{"compound": "BeZnTe2", "space_group": "Pna2_1", "method": "HSE06", "computed band gap Eg [eV]": 2.75}
{"compound": "ScB6S4", "space_group": "R-3", "method": "HSE06", "computed band gap Eg [eV]": 1.44}
{"compound": "SrBNCl2", "space_group": "P3m1", "method": "GW (G₀W₀@r2SCAN)", "computed band gap Eg [eV]": 5.79}
{"compound": "Ca2YO6P", "space_group": "Cmc2_1", "method": "GW (G₀W₀@r2SCAN)", "computed band gap Eg [eV]": 6.47}
{"compound": "CdCl2O6", "space_group": "Fdd2", "method": "r2SCAN+rVV10", "computed band gap Eg [eV]": 3.86}
{"compound": "IrTeI", "space_group": "Pmmn", "method": "r2SCAN+rVV10", "computed band gap Eg [eV]": 0.00}
{"compound": "NiCaF6", "space_group": "R-3", "method": "DD-r2SCANH", "computed band gap Eg [eV]": 7.02}
{"compound": "SrCa2(O2)3", "space_group": "C2/c", "method": "r2SCAN+rVV10", "computed band gap Eg [eV]": 3.56}